First-principles data

Pb3CdTe4 (P4/mmm) by DFT-LDA => V/N 30.7 Å^3/atom
In2SiF6 (Fm-3m, no. 225) by SevenNet-0 (machine-learned potential) => V/N 17.8 Å^3/atom